DFT results

According to GGA-PBEsol, S substituting for O in Cs$_{3}$IrO$_{4}$ (space group I4/mmm) (substituted fraction x = 1/16) has a total spin moment m$_{s}$ of the cell of 8 μB and a maximum local spin moment of 0.739 μB.
According to r²SCAN, a neutral native La interstitial in La$_{3}$Pt$_{2}$Cu$_{2}$Ge$_{4}$ (space group Immm) (supercell size: 33 atoms) has a maximum host-atom displacement of 1.171 Å.
According to r²SCAN, Ca$_{4}$Ga$_{2}$Al (space group R$\bar{3}$m) has a mean density of states in a window of roughly ±0.2 eV centred on E$_{F}$ of 0.467 states/eV per atom.
According to GGA-PBEsol, Fe substituting for Ir in Zr$_{3}$Ti$_{2}$Ir$_{3}$ (space group P6$_{3}$/mcm) (8.33% Fe doping) has a mean density of states in a window of roughly ±0.4 eV centred on E$_{F}$ of 0.984 states/eV per atom.
According to r2SCAN+rVV10, TaWMo$_{2}$Se$_{8}$ (space group Cm) has a mean density of states in a window of roughly ±0.4 eV centred on E$_{F}$ of 0.298 states/eV per atom.
At the DFT-LDA level, a slab cut parallel to the (110) plane of ScCuSe$_{2}$ (about 11 Å thick, orientation given in the ordered crystal's axes, with tellurium in place of the outermost selenium) shows an electron affinity χ of 4.59 eV.
At the SG4 level, Ga$_{8}$PGeAs$_{5}$Sb (space group P1) (closely spaced dopants) (remark: doubtful: it includes the strain energy of another functional's geometry) shows an E$_{int}$ of the pair (< 0 for attraction) of 0.057 eV.
At the vdW-DF-cx level, GaSO3H (space group P-1) shows a formation energy from the elements of -1.16 eV/atom.
At the HSE level, a neutral vacant Ag site (site 2 of 3) in Ag$_{3}$Te (space group C2/m) (supercell size: 32 atoms) shows a mean density of states in a window of roughly ±0.4 eV centred on E$_{F}$ of 0.145 states/eV per atom.
At the rVV10 level, NbTi$_{2}$Te$_{6}$ (space group C2/m) shows an average volume per atom of 28.7 Å^3/atom.
At the r²SCAN level, a neutral vacant Se site (site 1 of 2) in ordered ScSe$_{0.75}$S$_{0.25}$ (space group Cmmm) (32 atoms per supercell, pure elements as reference) shows a ΔE$_{f}$ of 4.07 eV.
According to r²SCAN, VCo8 (space group I4/mmm) (remark: doubtful) has a unit-cell parameter a of 7.495 Å and a lattice parameter c of 3.536 Å.